Simulation summary

Q: What does HISS give for hexagonal W2Ru3Ir3 intermetallic (P-6m2, hexagonal)?
A: The near-Fermi-level density of states (DOS, window half-width ≈ 0.4 eV) is 0.284 states/eV per atom.

Q: What does DSH give for La2VAsO8 (I-4m2)?
A: The absorption edge at α = 10 μm⁻¹ is 7.078 eV, the optical reflectivity at a wavelength of 589 nm is 8.234 %, the refractive index at 589 nm is 1.805, the k (589 nm) is 0.000, the refractive index at 193 nm is 2.138 and the k (193 nm) is 0.000.